Computed values

r2SCAN-D4/SMD//B3LYP-D4 gives the cleavage of the Ti-O bond in TiF₃-OSi(OH)₃ (a model cluster for Ti silicate) by aqueous H₃PO₄ (3 additional explicit water molecules, 1 M etchant, pathway in which the metal first binds the incoming group) (remark: this method missed its lab check; includes the metal's uptake of water; the metal may hold too few waters; forms with a further bridge, which can be much lower, were left out) a G_rel of the reactant complex (RC) at 25 °C, with the infinitely separated reactants set to zero of -41.5 kJ/mol, a G_rel of the 1st TS (forming Ti–O bond, 25 °C, zero at separated reactants) of -18.3 kJ/mol, a relative Gibbs energy of intermediate 1 (bond intact, new group other than H2O on the metal center, 25 °C, separated reactants = 0) of -58.3 kJ/mol, a TS2 free energy referenced to the free reactants (H-transfer step, T = 25 °C) of -43.1 kJ/mol, a Gibbs free energy change at 25 °C from the separated reactants to the second intermediate, with the bond intact and a new non-water ligand on the metal center of -41.2 kJ/mol and a TS3 free energy vs. free reactants (Ti-O bond rupture, 25 °C) of -7.3 kJ/mol. DD-PBE0 on HSE06 geometries predicts that B on Ga's site next to Mn on Ga's site in wurtzite GaN (P63mc) (charge +2, spin 1, about Cs symmetry, nucleus: Ga with 4 N at 1.92 to 2.00 Å, 3.16 Å from the atom with the most spin, mean of 2 alike) (remark: the isotropic part lacks core polarization) has an isotropic hyperfine parameter a(⁶⁹Ga) of 30.2 MHz and an axial hyperfine coupling constant b of ⁶⁹Ga (with A∥ = a + 2b) of 2.25 MHz.